ScInS₂ (R3̄m, no. 166), temperature: 600, bands: hse06, carriers: holes, doping: 19 by perturbation theory (r2SCAN) → clamped-ion permittivity ε∞ used for AMSET transport calculations 9.5
AlGeSe (R3̄m, no. 166) by HSE → smallest HSE06 direct gap between the first and second conduction bands near the band edge (up to 5 eV) 0.21 eV, average in-plane electron effective mass (HSE06) 0.47 m₀